amorphous TiO₂ with 4.1 OH/nm², reaction Ru(tmm)(CO)3 → Ru(tmm)(CO)2* + CO (Ru(tmm)(CO)3 = tricarbonyl(trimethylenemethane)ruthenium) at a full inhibitor layer of trimethoxy(propyl)silane (bound by Si(nPr)(OMe)3 + H* → SiC5H13O2* + CH4O; 2.0 per nm²), A = 1.46 nm² per cell by r²SCAN+rVV10 (remark: one patch of a glass that a learned potential made) → Ru–O distance between the reacting atoms in the transition state 2.86 angstrom, Ru–C distance between the reacting atoms in the transition state 3.08 angstrom
amorphous HfO2 with 6.7 OH per nm², reaction Ru(tmm)(CO)3 → Ru(tmm)(CO)2* + CO (Ru(tmm)(CO)3 = tricarbonyl(trimethylenemethane)ruthenium) at a full inhibitor layer of butylphosphonic acid (bound by BuPO3H2 + OH* → PC4H10O3* + H2O; 3.3 per nm²), 1.19 nm² cell by r²SCAN+rVV10 (remark: an unconfirmed saddle; one patch of a glass that a learned potential made) → Ru–O distance between the reacting atoms in the transition state 2.74 angstrom, Ru–C distance between the reacting atoms in the transition state 2.94 angstrom
amorphous Ta₂O₅ with 4.7 OH/nm², reaction Ru(tmm)(CO)3 → Ru(tmm)(CO)2* + CO (Ru(tmm)(CO)3 = tricarbonyl(trimethylenemethane)ruthenium) at a full inhibitor layer of aniline (bound by aniline + OH* → C6H6N* + H2O; 3.9 per nm²), less one molecule per cell,, A = 1.27 nm² per cell by r²SCAN+rVV10 (remark: one patch of a glass that a learned potential made; the slab has a lower form) → Ru–O distance between the reacting atoms in the transition state 2.70 angstrom, Ru–C distance between the reacting atoms in the transition state 2.75 angstrom
clean Ru(0001) surface, reaction RuO4 → RuO3* + O* at a full inhibitor layer of bis(dimethylamino)dimethylsilane (bound by SiMe2(NMe2)2 → SiC6H17N2* + ½ H2; 1.9 per nm²), less one molecule per cell,, A = 1.57 nm² per cell by r²SCAN+rVV10 (remark: an unconfirmed saddle) → shorter of the two reacting Ru-O distances at the TS 2.05 angstrom, longer of the two reacting Ru-O distances at the TS 2.30 angstrom
amorphous Si₃N₄ surface with 4.3 NH₂ nm⁻² and 4.3 NH nm⁻², reaction [CHO2]* + Ru(tmm)(CO)3 → [CHO2]Ru(tmm)(CO)2* + CO (Ru(tmm)(CO)3 = tricarbonyl(trimethylenemethane)ruthenium) at a full inhibitor layer of HCOOH (bound by HCOOH + NH2* → CHO2* + NH3; 4.3 per nm²), less one molecule per cell,, A = 1.16 nm² per cell by r²SCAN+rVV10 (remark: one patch of a glass that a learned potential made; the slab has a lower form) → Ru–O distance between the reacting atoms in the transition state 2.74 angstrom, Ru–C distance between the reacting atoms in the transition state 2.80 angstrom
bare TiN(100), reaction RuO4 → RuO3* + O* at a full inhibitor layer of trimethoxy(propyl)silane (bound by Si(nPr)(OMe)3 → SiC5H13O2* + CH3O*; 1.7 per nm²), 1.78 nm² cell by r²SCAN+rVV10 (remark: an unconfirmed saddle; other bonds change too) → Ru–O distance between the reacting atoms in the transition state 3.49 angstrom, O–Ti distance between the reacting atoms in the transition state 2.20 angstrom
amorphous SiO₂ with 4.1 OH/nm², reaction Ru(tmm)(CO)3 → Ru(tmm)(CO)2* + CO (Ru(tmm)(CO)3 = tricarbonyl(trimethylenemethane)ruthenium) at a full inhibitor layer of methanesulfonic acid (bound by MeSO3H + OH* → CH3SO3* + H2O; 3.4 per nm²), less one molecule per cell,, A = 1.45 nm² per cell by r²SCAN+rVV10 (remark: one patch of a glass that a learned potential made; the slab has a lower form) → Ru–O distance between the reacting atoms in the transition state 3.35 angstrom, Ru–C distance between the reacting atoms in the transition state 3.41 angstrom
amorphous Al₂O₃ with 7.2 OH/nm², reaction [C2H3O2]* + Ru(tmm)(CO)3 → [C2H3O2]Ru(tmm)(CO)2* + CO (Ru(tmm)(CO)3 = tricarbonyl(trimethylenemethane)ruthenium) at a full inhibitor layer of acetic acid (bound by AcOH + OH* → C2H3O2* + H2O; 5.4 per nm²), A = 1.11 nm² per cell by r²SCAN+rVV10 (remark: an unconfirmed saddle; one patch of a glass that a learned potential made; the reference layer relaxed to a lower form; the slab has a lower form) → Ru–O distance between the reacting atoms in the transition state 2.71 angstrom, Ru–C distance between the reacting atoms in the transition state 2.80 angstrom
clean Cu(111) surface, reaction RuO4 → RuO3* + O* at a full inhibitor layer of benzotriazole (bound by benzotriazole → C6H4N3* + ½ H2; 4.7 per nm²), A = 1.48 nm² per cell by r²SCAN+rVV10 (remark: the inhibitors move aside, over an unknown barrier) → Ru–O distance between the reacting atoms in the transition state 2.72 angstrom, Ru–Cu distance between the reacting atoms in the transition state 2.69 angstrom, O–Cu distance between the reacting atoms in the transition state 1.86 angstrom